According to r2SCAN+rVV10, PtY₂Ge₃ [P6/mmm] has a total magnetic moment per atom of 0.00 μ_B/atom.
According to r2SCAN+U, ilmenite-type manganese metastannate [R3̄] has a total magnetic moment per atom of 0.00 μ_B/atom.
At the r²SCAN level, Rb2NaTlF6 [Fm-3m] shows a total magnetic moment per atom of 0.00 μ_B/atom.
At the r²SCAN level, Ti₂CuKS₄ [R3̄m] (remark: the magnetic order is undecided) shows a total magnetic moment per atom of 0.23 μ_B/atom.
According to HSE, lithium metaborate [Pmc2₁] has a total magnetic moment per atom of 0.00 μ_B/atom.
At the r2SCAN+rVV10 level, NaMgVO4 [R-3] shows a total magnetic moment per atom of 0.00 μ_B/atom.
At the r2SCAN+U level, WCdCa₂O₆ [P3̄1c] shows a total magnetic moment per atom of 0.00 μ_B/atom.
At the r2SCANh level, strontium lutetium oxide [Cmcm] shows a total magnetic moment per atom of 0.00 μ_B/atom.
According to r²SCAN, RhCeGe₂ [Cmcm] has a total magnetic moment per atom of 0.00 μ_B/atom.
According to r2SCAN+U, PdMnNa₂F₆ [P2₁/c] has a total magnetic moment per atom of 0.30 μ_B/atom.
According to r2SCAN+rVV10, VCaLi₃N₃ [C2/m] has a total magnetic moment per atom of 0.00 μ_B/atom.
At the r²SCAN level, GaScLa₂O₆ [R3̄] shows a total magnetic moment per atom of 0.00 μ_B/atom.
At the r²SCAN level, Cr5ReB3 [Ima2] shows a total magnetic moment per atom of 0.03 μ_B/atom.
According to HSEsol, SrNaAs [P6̄2m] has a total magnetic moment per atom of 0.00 μ_B/atom.
At the GGA-PBE level, Ni₃Sm₂Ge [R3̄m] (remark: 4f moments left out) shows a total magnetic moment per atom of 0.00 μ_B/atom.
At the r²SCAN level, TcSnBa₂O₆ [P4/mmm] shows a total magnetic moment per atom of 0.00 μ_B/atom.
At the r²SCAN level, OsCa₃KO₆ [R3̄c] shows a total magnetic moment per atom of 0.00 μ_B/atom.
At the r2SCAN+D4 level, CuBr [Fm-3m] shows a total magnetic moment per atom of 0.00 μ_B/atom.
At the r2SCAN+rVV10 level, FeI3 [C2/m] shows a total magnetic moment per atom of 0.00 μ_B/atom.
At the r²SCAN level, Zn₂Si₂BN₅ [P2₁] shows a total magnetic moment per atom of 0.00 μ_B/atom.
At the HSE level, Co₂Sr₂O₅ [Cmmm] shows a total magnetic moment per atom of 0.00 μ_B/atom.
At the HSE level, Tl₄CsF₅ [I4̄] shows a total magnetic moment per atom of 0.00 μ_B/atom.
According to r²SCAN, MnSiF6 [R-3] has a total magnetic moment per atom of 0.00 μ_B/atom.
According to r²SCAN, AlCrGe [Fdd2] has a total magnetic moment per atom of 0.00 μ_B/atom. In experiments on AlCrGe (TiSi2 type, Fddd), the saturation moment per atom is 0.137 μB (5 K, spontaneous moment).